NbFeNiGa (I-4m2)
functional: LDA
D(E) averaged from about 0.4 eV below to about 0.4 eV above E_F: 0.716 states/eV per atom

PdNi4In (F-43m), gallium atom occupying an indium lattice site, 1/4 substitution
functional: r²SCAN
D(E) averaged from about 0.4 eV below to about 0.4 eV above E_F: 1.050 states/eV per atom

Hf3Zr2CN4 (R3m), neutral hafnium vacancy (site 2 of 3), 30 atoms per supercell
functional: r²SCAN
D(E) averaged from about 0.4 eV below to about 0.4 eV above E_F: 0.229 states/eV per atom

Mg3Y2Cu2 (Cmmm)
functional: LDA
D(E) averaged from about 0.4 eV below to about 0.4 eV above E_F: 0.659 states/eV per atom

Pd6Au5Ag (P2/m)
functional: r²SCAN
D(E) averaged from about 0.4 eV below to about 0.4 eV above E_F: 0.734 states/eV per atom

Y2Pt2Bi (P4/mbm), Lu substituting for Y, 1 in 12
functional: r²SCAN
remark: doubtful
D(E) averaged from about 0.4 eV below to about 0.4 eV above E_F: 0.387 states/eV per atom

ordered Ta1.5Nb2.5N3 (Amm2)
functional: vdW-DF-cx
D(E) averaged from about 0.4 eV below to about 0.4 eV above E_F: 0.368 states/eV per atom

RhCoCu2Al6 (P3m1), neutral rhodium-on-aluminum antisite (next to 6 Al, 3 Co, 1 Cu and 1 Rh), 30 atoms per supercell
functional: LDA
D(E) averaged from about 0.4 eV below to about 0.4 eV above E_F: 0.449 states/eV per atom

Ir2Rh3Pt2 (P-1)
functional: LDA
D(E) averaged from about 0.4 eV below to about 0.4 eV above E_F: 1.357 states/eV per atom

AgMnTiS4 (Imma), zirconium atom occupying a titanium lattice site, 1/4 substitution
functional: HSE12
remark: doubtful: it relaxed to a cell whose proportions differ from the given one's by over 8%
D(E) averaged from about 0.4 eV below to about 0.4 eV above E_F: 0.029 states/eV per atom
M_tot per cell: 0.000 Bohr magnetons
highest spin magnetic moment among all atomic sites: 4.076 Bohr magnetons

La4BiTe7 (P-4m2), neutral Te vacancy (site 4 of 5), 24-atom cell
functional: r²SCAN
D(E) averaged from about 0.4 eV below to about 0.4 eV above E_F: 0.286 states/eV per atom

TaV5Nb (P-1)
functional: v2-sregTM
D(E) averaged from about 0.4 eV below to about 0.4 eV above E_F: 1.517 states/eV per atom

TaSn4Se10 (P-3m1), neutral Sn vacancy (site 2 of 2), 45-atom cell
functional: HISS
remark: doubtful: the cells may differ in a second way, such as a distortion that only some of them made, so their differences needn't come from the stated change
D(E) averaged from about 0.4 eV below to about 0.4 eV above E_F: 0.071 states/eV per atom

SrIr2In9 (P6/mmm), neutral indium vacancy (10-fold site), 36 atoms per supercell
functional: GGA-PBEsol
D(E) averaged from about 0.4 eV below to about 0.4 eV above E_F: 0.292 states/eV per atom

Hf3Pd3Zn2 (P63/mcm), indium atom occupying a zinc lattice site, 1/8 substitution
functional: GGA-PBEsol
remark: doubtful: the average over energy may be far from the value at the Fermi level itself, and can even change the other way
D(E) averaged from about 0.4 eV below to about 0.4 eV above E_F: 0.613 states/eV per atom

NbPdSi (Pnma), cobalt atom occupying a palladium lattice site, 1/8 substitution
functional: GGA-PBEsol
D(E) averaged from about 0.4 eV below to about 0.4 eV above E_F: 0.578 states/eV per atom

A15 Nb3Pt (Pm-3n), vanadium atom occupying a platinum lattice site, 1/8 substitution
functional: r²SCAN
D(E) averaged from about 0.4 eV below to about 0.4 eV above E_F: 0.938 states/eV per atom

Hf5Te4 (I4/m), lanthanum atom occupying a hafnium lattice site (12-fold site), 1/15 substitution
functional: vdW-DF-cx
D(E) averaged from about 0.4 eV below to about 0.4 eV above E_F: 0.630 states/eV per atom

FeZrAs2 (P4/nmm), neutral arsenic interstitial, 32 atoms per supercell
functional: r²SCAN
D(E) averaged from about 0.4 eV below to about 0.4 eV above E_F: 0.498 states/eV per atom

Au2Sb (P63/mmc)
functional: PBEsol+D3(BJ)
D(E) averaged from about 0.4 eV below to about 0.4 eV above E_F: 0.385 states/eV per atom

Ba2CaAu (P4mm), lanthanum atom occupying a barium lattice site (9-fold site), 1/16 substitution
functional: r²SCAN
D(E) averaged from about 0.4 eV below to about 0.4 eV above E_F: 0.975 states/eV per atom

Ru3IrNiAl5 (P4mm), Pt substituting for Ni, 1 in 4
functional: AM05
D(E) averaged from about 0.4 eV below to about 0.4 eV above E_F: 0.499 states/eV per atom

MgHfPd2 (P63/mmc), neutral hafnium-on-magnesium antisite, 32 atoms per supercell
functional: r²SCAN
D(E) averaged from about 0.4 eV below to about 0.4 eV above E_F: 0.579 states/eV per atom

GaAlNP (P-4m2), lead atom occupying an aluminum lattice site, 1/8 substitution
functional: r2SCAN+rVV10+SOC
D(E) averaged from about 0.4 eV below to about 0.4 eV above E_F: 0.062 states/eV per atom

Ta2N (P-31m), Co substituting for Ta, 1 in 18
functional: vdW-DF-cx
D(E) averaged from about 0.4 eV below to about 0.4 eV above E_F: 0.452 states/eV per atom
degree of spin polarisation around E_F: -8.94 %
M_tot per cell: 1.364 Bohr magnetons
highest spin magnetic moment among all atomic sites: 1.050 Bohr magnetons

SrCoTeO5 (C2/c)
functional: GGA-PBEsol
D(E) averaged from about 0.4 eV below to about 0.4 eV above E_F: 0.284 states/eV per atom
degree of spin polarisation around E_F: -95.19 %
highest spin magnetic moment among all atomic sites: 2.394 Bohr magnetons

CoSi (cobalt monosilicide) (P21/c), iridium atom occupying a cobalt lattice site, 1/16 substitution
functional: HSE
D(E) averaged from about 0.4 eV below to about 0.4 eV above E_F: 0.104 states/eV per atom

Pd3Al (I4/mcm), neutral carbon interstitial, 32 atoms per supercell
functional: MS-PBEl
D(E) averaged from about 0.4 eV below to about 0.4 eV above E_F: 0.414 states/eV per atom

TaMo7 (R-3m)
functional: vdW-DF-cx
D(E) averaged from about 0.4 eV below to about 0.4 eV above E_F: 0.545 states/eV per atom

ordered InAs0.2Sb0.8 (C2/m), neutral antimony vacancy (site 2 of 2), 30 atoms per supercell
functional: HISS
D(E) averaged from about 0.4 eV below to about 0.4 eV above E_F: 0.410 states/eV per atom

Mn3GeC (I4/mcm), N substituting for C, 1 in 8
functional: HSE12s
remark: doubtful: the result may owe much to the strain of another method's geometry
D(E) averaged from about 0.4 eV below to about 0.4 eV above E_F: 0.476 states/eV per atom
degree of spin polarisation around E_F: -29.96 %
M_tot per cell: 81.94 Bohr magnetons
highest spin magnetic moment among all atomic sites: 3.631 Bohr magnetons

Mg3Ag4Al (R-3m), neutral Ag vacancy (14-fold site), 32-atom cell
functional: HISS
D(E) averaged from about 0.4 eV below to about 0.4 eV above E_F: 0.242 states/eV per atom